Relaxed structures from a DFT study of Ru at the Σ7 (321)[-111] symmetric tilt grain boundary in fcc Cu

They can include metastable forms and reference structures, such as a clean host or a free molecule. Learned potentials proposed many of the starting structures, and made any amorphous part.

A periodic cell (Cu199Ru), relaxed in r2SCAN with the first 32 atoms held:
200
Lattice="8.2576 -3.8621 0 8.2576 7.7243 0 0 0 24.3917" pbc="T T T"
Cu 5.228 -0.902 0.662
Cu 3.164 2.96 0.662
Cu 9.357 2.96 0.662
Cu 7.293 6.822 0.662
Cu 3.298 0.558 1.048
Cu 9.491 0.558 1.048
Cu 7.427 4.42 1.048
Cu 13.62 4.42 1.048
Cu 9.492 -2.159 1.667
Cu 7.427 1.703 1.667
Cu 13.621 1.704 1.667
Cu 11.556 5.566 1.667
Cu 7.43 -0.774 1.836
Cu 5.365 3.088 1.836
Cu 11.559 3.088 1.836
Cu 9.494 6.95 1.836
Cu 4.968 -0.919 22.712
Cu 11.162 -0.919 22.712
Cu 9.097 2.943 22.712
Cu 15.29 2.943 22.712
Cu 6.919 -2.384 23.582
Cu 4.854 1.478 23.582
Cu 11.048 1.478 23.582
Cu 8.983 5.34 23.582
Cu 0.879 0.191 23.867
Cu 7.073 0.191 23.867
Cu 5.008 4.053 23.867
Cu 11.202 4.053 23.867
Cu 2.865 -1.233 23.986
Cu 9.059 -1.233 23.986
Cu 6.994 2.629 23.986
Cu 13.188 2.629 23.986
Cu 7.43 -3.18 2.499
Cu 5.366 0.683 2.498
Cu 11.559 0.682 2.498
Cu 9.495 4.545 2.499
Cu 5.384 -1.781 3.006
Cu 3.32 2.082 3.007
Cu 9.513 2.082 3.006
Cu 7.449 5.942 3.006
Cu 3.286 -0.412 3.415
Cu 9.48 -0.414 3.414
Cu 7.415 3.448 3.415
Cu 13.607 3.449 3.414
Cu 1.235 0.918 3.948
Cu 7.429 0.918 3.947
Cu 5.364 4.779 3.947
Cu 11.557 4.78 3.947
Cu 7.438 -1.532 4.376
Cu 5.373 2.33 4.379
Cu 11.566 2.33 4.377
Cu 9.502 6.192 4.378
Cu 5.357 -0.143 4.887
Cu 11.55 -0.143 4.888
Cu 9.485 3.719 4.889
Cu 15.678 3.717 4.888
Cu 3.299 1.231 5.37
Cu 9.492 1.229 5.367
Cu 7.428 5.09 5.369
Cu 13.621 5.092 5.367
Cu 3.294 -1.255 5.81
Cu 9.488 -1.256 5.811
Cu 7.423 2.606 5.813
Cu 13.616 2.606 5.809
Cu 1.233 0.111 6.314
Cu 7.426 0.111 6.312
Cu 5.362 3.972 6.315
Cu 11.554 3.972 6.312
Cu 7.42 -2.358 6.796
Cu 5.355 1.505 6.801
Cu 11.547 1.505 6.799
Cu 9.483 5.367 6.8
Cu 5.358 -0.962 7.261
Cu 3.294 2.9 7.264
Cu 9.487 2.898 7.262
Cu 7.423 6.76 7.262
Cu 13.617 4.255 7.748
Cu 3.296 0.393 7.754
Cu 9.489 0.392 7.753
Cu 7.424 4.253 7.756
Cu 9.483 -2.092 8.184
Cu 7.416 1.767 8.185
Cu 13.607 1.769 8.181
Cu 11.545 5.631 8.181
Cu 7.426 -0.723 8.707
Cu 5.358 3.138 8.712
Cu 11.552 3.141 8.711
Cu 9.491 7.003 8.714
Cu 7.401 -3.161 9.236
Cu 5.337 0.704 9.247
Cu 11.526 0.705 9.247
Cu 9.461 4.567 9.242
Cu 5.371 -1.765 9.594
Cu 3.306 2.096 9.601
Cu 9.495 2.098 9.595
Cu 7.431 5.958 9.595
Cu 3.292 -0.491 10.129
Cu 9.479 -0.495 10.137
Cu 7.41 3.361 10.134
Cu 13.607 3.37 10.122
Cu 1.218 0.929 10.514
Cu 7.412 0.919 10.519
Cu 5.349 4.787 10.51
Cu 11.54 4.792 10.511
Cu 7.51 -1.49 11.344
Cu 5.46 2.383 11.394
Cu 11.658 2.395 11.38
Cu 9.589 6.254 11.367
Cu 5.312 -0.187 11.671
Cu 11.508 -0.187 11.661
Cu 9.432 3.68 11.655
Cu 15.617 3.673 11.66
Cu 3.318 1.237 11.797
Cu 9.524 1.244 11.785
Cu 7.455 5.103 11.785
Cu 13.633 5.1 11.788
Cu 0.951 0.874 12.849
Cu 13.346 0.915 12.849
Cu 7.159 0.915 12.861
Cu 11.268 4.759 12.852
Cu 2.879 -0.563 13.238
Cu 9.067 -0.588 13.17
Cu 7.008 3.321 13.235
Cu 13.203 3.309 13.242
Cu 9.09 2.221 13.822
Cu 4.931 -1.708 13.86
Cu 2.87 2.176 13.864
Cu 7.013 6.035 13.856
Cu 7.002 -3.087 14.021
Cu 4.932 0.783 14.015
Cu 11.147 0.798 14.004
Cu 9.076 4.663 14.016
Cu 6.978 -0.69 14.677
Cu 4.94 3.192 14.688
Cu 11.149 3.189 14.705
Cu 9.074 7.041 14.703
Cu 9.048 -2.099 15.181
Cu 6.972 1.804 15.189
Cu 13.192 1.788 15.201
Cu 11.118 5.643 15.207
Cu 2.899 0.413 15.605
Ru 9.087 0.42 15.572
Cu 7.033 4.29 15.606
Cu 13.224 4.282 15.614
Cu 4.945 -0.916 16.144
Cu 9.083 2.963 16.141
Cu 15.274 2.952 16.144
Cu 11.164 -0.931 16.156
Cu 7.006 -2.325 16.573
Cu 4.945 1.533 16.574
Cu 11.162 1.541 16.589
Cu 9.072 5.403 16.582
Cu 0.832 0.149 17.088
Cu 7.015 0.146 17.087
Cu 4.973 4.008 17.084
Cu 11.157 4.01 17.093
Cu 2.89 -1.227 17.568
Cu 9.085 -1.237 17.571
Cu 7.024 2.636 17.561
Cu 13.221 2.64 17.57
Cu 2.899 1.25 18.016
Cu 9.093 1.261 18.022
Cu 7.027 5.119 18.01
Cu 13.22 5.123 18.013
Cu 4.955 -0.109 18.515
Cu 11.153 -0.11 18.513
Cu 9.086 3.755 18.515
Cu 15.282 3.756 18.514
Cu 7.029 -1.503 18.998
Cu 4.966 2.359 18.994
Cu 11.161 2.362 19.005
Cu 9.094 6.222 19
Cu 9.092 -2.9 19.465
Cu 7.023 0.965 19.461
Cu 13.218 0.964 19.459
Cu 11.155 4.828 19.465
Cu 7.023 3.469 19.949
Cu 2.893 -0.392 19.956
Cu 9.086 -0.391 19.954
Cu 13.217 3.472 19.954
Cu 4.968 -1.765 20.384
Cu 2.904 2.097 20.382
Cu 9.097 2.097 20.386
Cu 7.03 5.959 20.382
Cu 7.021 -3.135 20.91
Cu 4.957 0.727 20.911
Cu 11.15 0.725 20.908
Cu 9.086 4.588 20.91
Cu 7.048 -0.701 21.448
Cu 4.984 3.16 21.447
Cu 11.177 3.16 21.45
Cu 9.11 7.021 21.45
Cu 9.077 -2.095 21.796
Cu 7.014 1.767 21.794
Cu 13.207 1.765 21.795
Cu 11.142 5.629 21.797
Cu 2.9 0.5 22.329
Cu 9.095 0.5 22.329
Cu 7.031 4.361 22.326
Cu 13.223 4.362 22.328

A periodic cell (Cu199Ru, net moment 0.4 μB), relaxed in r2SCAN with the first 32 atoms held:
200
Lattice="8.2576 -3.8621 0 8.2576 7.7243 0 0 0 24.3917" pbc="T T T"
Cu 5.228 -0.902 0.662
Cu 3.164 2.96 0.662
Cu 9.357 2.96 0.662
Cu 7.293 6.822 0.662
Cu 3.298 0.558 1.048
Cu 9.491 0.558 1.048
Cu 7.427 4.42 1.048
Cu 13.62 4.42 1.048
Cu 9.492 -2.159 1.667
Cu 7.427 1.703 1.667
Cu 13.621 1.704 1.667
Cu 11.556 5.566 1.667
Cu 7.43 -0.774 1.836
Cu 5.365 3.088 1.836
Cu 11.559 3.088 1.836
Cu 9.494 6.95 1.836
Cu 4.968 -0.919 22.712
Cu 11.162 -0.919 22.712
Cu 9.097 2.943 22.712
Cu 15.29 2.943 22.712
Cu 6.919 -2.384 23.582
Cu 4.854 1.478 23.582
Cu 11.048 1.478 23.582
Cu 8.983 5.34 23.582
Cu 0.879 0.191 23.867
Cu 7.073 0.191 23.867
Cu 5.008 4.053 23.867
Cu 11.202 4.053 23.867
Cu 2.865 -1.233 23.986
Cu 9.059 -1.233 23.986
Cu 6.994 2.629 23.986
Cu 13.188 2.629 23.986
Cu 7.426 -3.176 2.497
Cu 5.363 0.686 2.497
Cu 11.555 0.685 2.499
Cu 9.491 4.549 2.495
Cu 5.38 -1.776 3.006
Cu 3.315 2.086 3.007
Cu 9.507 2.086 3.005
Cu 7.443 5.948 3.005
Cu 3.279 -0.406 3.414
Cu 9.472 -0.408 3.413
Cu 7.406 3.454 3.412
Cu 13.599 3.455 3.415
Cu 1.225 0.926 3.948
Cu 7.419 0.926 3.949
Cu 5.353 4.788 3.949
Cu 11.548 4.791 3.948
Cu 7.427 -1.522 4.378
Cu 5.361 2.339 4.377
Cu 11.553 2.34 4.377
Cu 9.491 6.203 4.377
Cu 5.343 -0.132 4.888
Cu 11.535 -0.133 4.889
Cu 9.469 3.733 4.88
Cu 15.664 3.729 4.886
Cu 3.282 1.243 5.369
Cu 9.476 1.239 5.366
Cu 7.411 5.103 5.365
Cu 13.604 5.106 5.367
Cu 3.276 -1.239 5.816
Cu 9.471 -1.243 5.813
Cu 7.403 2.619 5.811
Cu 13.597 2.618 5.811
Cu 1.214 0.128 6.318
Cu 7.407 0.125 6.316
Cu 5.34 3.986 6.315
Cu 11.533 3.989 6.31
Cu 7.397 -2.34 6.797
Cu 5.328 1.522 6.8
Cu 11.523 1.52 6.802
Cu 9.459 5.388 6.8
Cu 9.461 2.921 7.239
Cu 5.336 -0.941 7.265
Cu 3.27 2.921 7.266
Cu 7.399 6.778 7.257
Cu 13.59 4.274 7.744
Cu 3.269 0.417 7.759
Cu 9.462 0.405 7.76
Cu 7.395 4.271 7.753
Cu 9.452 -2.066 8.192
Cu 7.379 1.783 8.184
Cu 13.581 1.784 8.183
Cu 11.519 5.654 8.183
Cu 7.398 -0.706 8.718
Cu 5.329 3.159 8.719
Cu 11.529 3.166 8.706
Cu 9.462 7.033 8.721
Cu 7.364 -3.141 9.234
Cu 9.431 4.6 9.233
Cu 5.296 0.728 9.257
Cu 11.489 0.734 9.26
Cu 9.459 2.142 9.544
Cu 5.337 -1.744 9.596
Cu 3.267 2.133 9.597
Cu 7.402 5.983 9.589
Cu 3.252 -0.47 10.135
Cu 7.388 3.385 10.134
Cu 13.581 3.388 10.114
Cu 9.442 -0.469 10.175
Cu 7.372 0.941 10.514
Cu 1.169 0.963 10.519
Cu 5.309 4.806 10.519
Cu 11.496 4.814 10.511
Cu 7.448 -1.475 11.365
Cu 5.426 2.418 11.412
Cu 11.661 2.44 11.416
Cu 9.564 6.291 11.41
Cu 5.256 -0.165 11.685
Cu 11.457 -0.135 11.698
Cu 9.49 1.363 11.722
Cu 15.582 3.693 11.669
Cu 9.423 3.751 11.652
Cu 3.268 1.273 11.778
Cu 7.416 5.127 11.776
Cu 13.579 5.104 11.779
Cu 0.978 0.798 12.856
Cu 7.123 0.912 12.851
Cu 11.302 4.74 12.87
Cu 5.112 4.753 12.867
Ru 9.145 -0.583 13.123
Cu 2.963 -0.576 13.225
Cu 7.08 3.308 13.232
Cu 13.267 3.299 13.254
Cu 5.005 -1.728 13.881
Cu 2.952 2.104 13.896
Cu 9.123 2.107 13.869
Cu 7.069 6.007 13.876
Cu 7.058 -3.105 14.05
Cu 4.994 0.735 14.088
Cu 11.197 0.732 14.081
Cu 9.12 4.598 14.065
Cu 7.074 -0.693 14.692
Cu 11.187 3.15 14.701
Cu 5.008 3.157 14.697
Cu 9.134 7.006 14.717
Cu 9.105 -2.112 15.202
Cu 7.04 1.77 15.208
Cu 13.235 1.765 15.211
Cu 11.17 5.619 15.208
Cu 2.943 0.378 15.633
Cu 9.137 0.378 15.617
Cu 7.072 4.258 15.619
Cu 13.263 4.255 15.625
Cu 9.119 2.92 16.147
Cu 4.997 -0.938 16.159
Cu 11.185 -0.945 16.159
Cu 15.315 2.926 16.157
Cu 7.047 -2.344 16.577
Cu 4.981 1.516 16.583
Cu 11.173 1.513 16.586
Cu 9.109 5.373 16.59
Cu 0.865 0.127 17.098
Cu 7.057 0.131 17.093
Cu 4.992 3.99 17.089
Cu 11.186 3.987 17.092
Cu 2.919 -1.249 17.576
Cu 9.112 -1.247 17.573
Cu 7.05 2.618 17.57
Cu 13.243 2.617 17.574
Cu 2.924 1.239 18.021
Cu 9.116 1.239 18.012
Cu 7.048 5.102 18.016
Cu 13.245 5.102 18.017
Cu 4.98 -0.122 18.519
Cu 11.174 -0.124 18.515
Cu 9.11 3.737 18.516
Cu 15.302 3.742 18.517
Cu 7.05 -1.514 19.002
Cu 4.987 2.348 19.003
Cu 11.179 2.346 19.003
Cu 9.111 6.207 19.006
Cu 9.109 -2.911 19.469
Cu 7.044 0.953 19.466
Cu 13.237 0.951 19.467
Cu 11.173 4.812 19.467
Cu 2.908 -0.402 19.957
Cu 9.103 -0.401 19.954
Cu 7.04 3.462 19.954
Cu 13.232 3.46 19.955
Cu 4.981 -1.775 20.386
Cu 2.916 2.089 20.387
Cu 9.109 2.088 20.386
Cu 7.045 5.952 20.386
Cu 7.033 -3.142 20.911
Cu 4.968 0.719 20.91
Cu 11.16 0.718 20.909
Cu 9.097 4.58 20.912
Cu 7.055 -0.706 21.45
Cu 4.992 3.153 21.451
Cu 11.184 3.154 21.451
Cu 9.12 7.016 21.454
Cu 9.083 -2.098 21.797
Cu 7.019 1.763 21.796
Cu 13.212 1.762 21.797
Cu 11.148 5.624 21.797
Cu 2.906 0.499 22.33
Cu 9.098 0.498 22.329
Cu 7.034 4.36 22.328
Cu 13.228 4.359 22.328

A periodic cell (Cu199Ru), relaxed in r2SCAN with the first 32 atoms held:
200
Lattice="8.2576 -3.8621 0 8.2576 7.7243 0 0 0 24.3917" pbc="T T T"
Cu 5.228 -0.902 0.662
Cu 3.164 2.96 0.662
Cu 9.357 2.96 0.662
Cu 7.293 6.822 0.662
Cu 3.298 0.558 1.048
Cu 9.491 0.558 1.048
Cu 7.427 4.42 1.048
Cu 13.62 4.42 1.048
Cu 9.492 -2.159 1.667
Cu 7.427 1.703 1.667
Cu 13.621 1.704 1.667
Cu 11.556 5.566 1.667
Cu 7.43 -0.774 1.836
Cu 5.365 3.088 1.836
Cu 11.559 3.088 1.836
Cu 9.494 6.95 1.836
Cu 4.968 -0.919 22.712
Cu 11.162 -0.919 22.712
Cu 9.097 2.943 22.712
Cu 15.29 2.943 22.712
Cu 6.919 -2.384 23.582
Cu 4.854 1.478 23.582
Cu 11.048 1.478 23.582
Cu 8.983 5.34 23.582
Cu 0.879 0.191 23.867
Cu 7.073 0.191 23.867
Cu 5.008 4.053 23.867
Cu 11.202 4.053 23.867
Cu 2.865 -1.233 23.986
Cu 9.059 -1.233 23.986
Cu 6.994 2.629 23.986
Cu 13.188 2.629 23.986
Cu 7.431 -3.18 2.495
Cu 5.366 0.684 2.497
Cu 11.562 0.683 2.498
Cu 9.496 4.546 2.491
Cu 5.386 -1.781 3.003
Cu 3.322 2.083 3.005
Cu 9.517 2.083 3.002
Cu 7.451 5.943 3.005
Cu 3.287 -0.413 3.412
Cu 9.481 -0.412 3.411
Cu 7.416 3.45 3.412
Cu 13.609 3.449 3.413
Cu 1.238 0.919 3.945
Cu 7.431 0.919 3.943
Cu 5.367 4.782 3.948
Cu 11.561 4.782 3.944
Cu 7.44 -1.532 4.371
Cu 5.377 2.332 4.377
Cu 11.57 2.332 4.377
Cu 9.505 6.192 4.371
Cu 5.359 -0.142 4.881
Cu 11.554 -0.142 4.887
Cu 9.489 3.725 4.875
Cu 15.68 3.718 4.881
Cu 3.303 1.231 5.363
Cu 9.497 1.233 5.356
Cu 7.433 5.093 5.369
Cu 13.626 5.092 5.362
Cu 3.3 -1.255 5.807
Cu 9.493 -1.256 5.805
Cu 7.427 2.609 5.806
Cu 13.623 2.607 5.813
Cu 1.235 0.104 6.3
Cu 7.429 0.111 6.3
Cu 5.369 3.975 6.315
Cu 11.564 3.976 6.309
Cu 7.424 -2.361 6.788
Cu 5.357 1.508 6.793
Cu 11.557 1.507 6.799
Cu 9.491 5.37 6.794
Cu 9.496 2.911 7.234
Cu 5.362 -0.963 7.253
Cu 3.304 2.905 7.264
Cu 7.43 6.762 7.263
Cu 3.296 0.395 7.74
Cu 9.494 0.398 7.724
Cu 13.627 4.26 7.749
Cu 7.434 4.253 7.758
Cu 9.492 -2.103 8.164
Cu 7.413 1.771 8.17
Cu 13.618 1.768 8.185
Cu 11.556 5.635 8.18
Cu 7.428 -0.728 8.683
Cu 5.37 3.142 8.718
Cu 11.566 3.148 8.708
Cu 9.498 7.007 8.706
Cu 7.417 -3.15 9.242
Cu 5.33 0.701 9.224
Cu 9.479 4.581 9.239
Cu 11.531 0.717 9.256
Cu 9.488 2.119 9.537
Cu 5.385 -1.757 9.597
Cu 3.315 2.095 9.597
Cu 7.448 5.958 9.599
Cu 3.296 -0.487 10.115
Cu 9.488 -0.51 10.065
Cu 13.639 3.379 10.114
Cu 7.435 3.354 10.152
Cu 1.229 0.928 10.513
Cu 7.391 0.901 10.488
Cu 5.377 4.787 10.516
Cu 11.568 4.804 10.514
Cu 7.564 -1.458 11.411
Cu 5.467 2.367 11.373
Cu 11.709 2.41 11.366
Cu 9.612 6.271 11.395
Cu 5.309 -0.198 11.669
Cu 11.537 -0.199 11.662
Cu 9.491 3.718 11.653
Cu 15.65 3.678 11.666
Cu 3.329 1.224 11.793
Ru 9.507 1.234 11.803
Cu 7.478 5.103 11.797
Cu 13.679 5.095 11.789
Cu 0.975 0.89 12.865
Cu 7.155 0.874 12.867
Cu 5.109 4.767 12.859
Cu 11.313 4.775 12.862
Cu 7.025 3.283 13.215
Cu 2.903 -0.558 13.259
Cu 9.079 -0.597 13.339
Cu 13.23 3.311 13.253
Cu 4.972 -1.701 13.864
Cu 2.903 2.148 13.876
Cu 9.067 2.185 13.939
Cu 7.028 6.025 13.867
Cu 7.035 -3.085 14.038
Cu 4.957 0.77 14.039
Cu 11.149 0.777 14.016
Cu 9.093 4.647 14.024
Cu 7.015 -0.686 14.728
Cu 4.961 3.181 14.694
Cu 11.153 3.181 14.705
Cu 9.089 7.036 14.708
Cu 9.068 -2.107 15.241
Cu 6.991 1.782 15.215
Cu 13.199 1.779 15.207
Cu 11.138 5.639 15.21
Cu 2.906 0.408 15.626
Cu 9.099 0.413 15.65
Cu 7.045 4.271 15.604
Cu 13.233 4.273 15.614
Cu 4.956 -0.921 16.153
Cu 11.156 -0.919 16.152
Cu 15.283 2.942 16.153
Cu 9.088 2.954 16.19
Cu 7.01 -2.335 16.592
Cu 4.946 1.531 16.581
Cu 11.146 1.532 16.581
Cu 9.081 5.394 16.582
Cu 0.835 0.132 17.107
Cu 7.027 0.145 17.101
Cu 4.968 4.007 17.085
Cu 11.162 4.005 17.095
Cu 2.895 -1.231 17.573
Cu 9.088 -1.231 17.58
Cu 7.02 2.634 17.573
Cu 13.217 2.632 17.569
Cu 2.898 1.255 18.02
Cu 9.092 1.258 18.027
Cu 7.028 5.117 18.011
Cu 13.22 5.116 18.017
Cu 4.957 -0.109 18.519
Cu 11.152 -0.108 18.516
Cu 9.087 3.76 18.535
Cu 15.277 3.751 18.521
Cu 7.029 -1.503 19.007
Cu 4.965 2.36 19
Cu 11.16 2.36 19.004
Cu 9.094 6.218 19.009
Cu 9.088 -2.899 19.468
Cu 7.023 0.964 19.469
Cu 13.219 0.964 19.463
Cu 11.156 4.827 19.468
Cu 2.893 -0.391 19.957
Cu 9.087 -0.39 19.959
Cu 7.023 3.471 19.957
Cu 13.216 3.471 19.956
Cu 4.967 -1.765 20.387
Cu 2.902 2.098 20.385
Cu 9.096 2.097 20.39
Cu 7.031 5.958 20.386
Cu 7.02 -3.135 20.916
Cu 4.955 0.727 20.913
Cu 11.151 0.727 20.913
Cu 9.086 4.591 20.924
Cu 4.983 3.161 21.448
Cu 11.178 3.162 21.449
Cu 7.048 -0.702 21.452
Cu 9.112 7.024 21.451
Cu 9.078 -2.094 21.797
Cu 7.011 1.767 21.798
Cu 13.206 1.768 21.796
Cu 11.143 5.631 21.798
Cu 2.901 0.5 22.331
Cu 9.094 0.501 22.332
Cu 7.027 4.362 22.331
Cu 13.222 4.362 22.332

A slab (Cu199Ru), relaxed in r2SCAN with the first 32 atoms held:
200
Lattice="8.2576 -3.8621 0 8.2576 7.7243 0 0 0 36.37" pbc="T T F"
Cu 4.974 -0.899 16.291
Cu 11.168 -0.899 16.291
Cu 9.103 2.963 16.291
Cu 15.297 2.963 16.291
Cu 6.921 -2.365 17.173
Cu 4.856 1.497 17.173
Cu 11.05 1.497 17.173
Cu 8.985 5.359 17.173
Cu 0.884 0.216 17.443
Cu 7.078 0.216 17.443
Cu 5.014 4.078 17.443
Cu 11.207 4.078 17.443
Cu 2.869 -1.207 17.562
Cu 9.063 -1.207 17.562
Cu 6.998 2.655 17.562
Cu 13.192 2.655 17.562
Cu 5.237 -0.889 18.631
Cu 11.431 -0.889 18.631
Cu 9.366 2.973 18.631
Cu 15.559 2.973 18.631
Cu 3.312 0.571 19.028
Cu 9.506 0.571 19.028
Cu 7.441 4.433 19.028
Cu 13.635 4.433 19.028
Cu 9.502 -2.153 19.629
Cu 7.438 1.709 19.629
Cu 13.631 1.709 19.629
Cu 11.566 5.571 19.629
Cu 7.442 -0.772 19.793
Cu 5.377 3.09 19.793
Cu 11.571 3.09 19.793
Cu 9.506 6.952 19.793
Cu 9.112 -2.841 6.509
Cu 7.048 1.022 6.507
Cu 13.241 1.021 6.508
Cu 11.177 4.883 6.508
Cu 2.886 -0.374 6.901
Cu 9.079 -0.374 6.901
Cu 7.014 3.489 6.9
Cu 13.208 3.488 6.901
Cu 4.951 -1.746 7.31
Cu 2.887 2.117 7.31
Cu 9.08 2.117 7.31
Cu 7.015 5.979 7.31
Cu 7.003 -3.139 7.754
Cu 4.939 0.723 7.754
Cu 11.132 0.723 7.754
Cu 9.068 4.586 7.754
Cu 6.991 -0.69 8.221
Cu 4.926 3.172 8.222
Cu 11.119 3.172 8.222
Cu 9.055 7.034 8.222
Cu 9.061 -2.031 8.763
Cu 6.997 1.831 8.762
Cu 13.19 1.831 8.763
Cu 11.125 5.693 8.763
Cu 2.886 0.46 9.226
Cu 9.079 0.46 9.226
Cu 7.015 4.322 9.226
Cu 13.208 4.322 9.226
Cu 4.956 -0.919 9.695
Cu 11.149 -0.919 9.695
Cu 9.085 2.943 9.696
Cu 15.278 2.943 9.695
Cu 7.017 -2.302 10.171
Cu 4.953 1.559 10.172
Cu 11.146 1.559 10.172
Cu 9.081 5.421 10.172
Cu 0.828 0.166 10.643
Cu 7.021 0.166 10.642
Cu 4.957 4.028 10.643
Cu 11.15 4.028 10.642
Cu 2.896 -1.209 11.13
Cu 9.089 -1.209 11.13
Cu 7.024 2.653 11.13
Cu 13.218 2.653 11.13
Cu 2.896 1.278 11.598
Cu 9.089 1.278 11.598
Cu 7.025 5.14 11.598
Cu 13.218 5.14 11.598
Cu 4.959 -0.094 12.08
Cu 11.153 -0.094 12.081
Cu 9.088 3.768 12.081
Cu 15.281 3.769 12.079
Cu 7.031 -1.478 12.572
Cu 4.967 2.383 12.573
Cu 11.16 2.384 12.574
Cu 9.096 6.246 12.574
Cu 9.09 -2.877 13.034
Cu 7.026 0.985 13.033
Cu 13.219 0.985 13.034
Cu 11.155 4.848 13.033
Cu 2.896 -0.372 13.525
Cu 9.089 -0.373 13.523
Cu 7.025 3.49 13.523
Cu 13.218 3.489 13.524
Cu 4.97 -1.743 13.963
Cu 2.905 2.119 13.963
Cu 9.099 2.119 13.963
Cu 7.035 5.981 13.962
Cu 7.026 -3.118 14.479
Cu 4.961 0.744 14.481
Cu 11.154 0.745 14.482
Cu 9.091 4.607 14.482
Cu 7.051 -0.683 15.019
Cu 4.987 3.179 15.02
Cu 11.181 3.179 15.021
Cu 9.117 7.041 15.021
Cu 9.08 -2.076 15.37
Cu 7.016 1.786 15.37
Cu 13.21 1.785 15.371
Cu 11.146 5.647 15.37
Cu 2.907 0.519 15.899
Cu 9.1 0.519 15.897
Cu 7.035 4.38 15.896
Cu 13.23 4.381 15.897
Cu 7.443 -3.175 20.477
Cu 5.381 0.687 20.477
Cu 11.575 0.688 20.477
Cu 9.509 4.549 20.474
Cu 5.399 -1.773 20.98
Cu 3.332 2.09 20.98
Cu 9.527 2.088 20.979
Cu 7.463 5.951 20.982
Cu 3.3 -0.41 21.386
Cu 9.494 -0.412 21.387
Cu 13.621 3.449 21.387
Cu 7.427 3.451 21.387
Cu 1.247 0.923 21.912
Cu 7.443 0.927 21.914
Cu 5.38 4.788 21.916
Cu 11.574 4.788 21.915
Cu 7.454 -1.519 22.346
Cu 5.387 2.341 22.346
Cu 11.581 2.34 22.349
Cu 9.519 6.203 22.346
Cu 5.371 -0.141 22.867
Cu 11.565 -0.139 22.868
Cu 9.5 3.723 22.863
Cu 15.691 3.721 22.87
Cu 3.313 1.232 23.333
Cu 9.506 1.232 23.334
Cu 7.444 5.092 23.338
Cu 13.639 5.096 23.332
Cu 9.506 -1.251 23.79
Cu 3.311 -1.248 23.791
Cu 7.434 2.613 23.794
Cu 13.629 2.612 23.793
Cu 1.247 0.124 24.286
Cu 7.44 0.122 24.29
Cu 5.375 3.987 24.291
Cu 11.572 3.988 24.286
Cu 7.444 -2.347 24.76
Cu 5.375 1.512 24.761
Cu 11.569 1.515 24.764
Cu 9.504 5.378 24.759
Cu 5.377 -0.974 25.246
Cu 3.312 2.884 25.242
Cu 9.502 2.892 25.239
Cu 7.439 6.747 25.248
Cu 3.309 0.397 25.721
Cu 9.501 0.389 25.715
Cu 7.437 4.258 25.727
Cu 13.635 4.264 25.718
Cu 9.494 -2.073 26.187
Cu 7.426 1.785 26.193
Cu 13.631 1.789 26.19
Cu 11.56 5.652 26.188
Cu 7.435 -0.689 26.683
Cu 5.372 3.167 26.675
Cu 11.582 3.182 26.675
Cu 9.498 7.04 26.67
Cu 7.431 -3.165 27.14
Cu 5.363 0.687 27.145
Cu 11.578 0.68 27.137
Cu 9.492 4.576 27.148
Cu 5.341 -1.806 27.611
Cu 3.275 2.05 27.606
Cu 7.414 5.928 27.612
Ru 9.489 2.056 27.688
Cu 3.263 -0.463 28.143
Cu 13.603 3.406 28.142
Cu 9.464 -0.48 28.167
Cu 7.382 3.418 28.165
Cu 1.21 0.946 28.611
Cu 7.396 0.945 28.647
Cu 5.349 4.821 28.611
Cu 11.538 4.824 28.619
Cu 7.412 -1.523 29.068
Cu 5.345 2.341 29.066
Cu 11.583 2.366 29.109
Cu 9.484 6.22 29.079
Cu 5.336 -0.158 29.472
Cu 11.563 -0.148 29.466
Cu 15.674 3.726 29.478
Cu 9.472 3.756 29.529
Cu 3.31 1.249 29.864
Cu 7.437 5.15 29.879
Cu 13.636 5.101 29.871
Cu 9.532 1.227 29.965
